At the DFT-PBEsol level, MoNbSi4 (space group Amm2) shows a density of 5.937 g/cm3, an average distance from each atom to its closest neighbor of 2.589 Å, a cell length a of 4.027 Å, a b-axis lattice constant of 3.280 Å, a unit-cell parameter c of 12.76 Å and a Mo-site bond length averaged over the 10 nearest neighbours of 2.615 Å.
According to TPSS, GeSi6 (space group R3m) (+2% biaxial strain in (0001), no Poisson relaxation) has an orientationally averaged effective hole mass (harmonic average) of 0.220 m_e.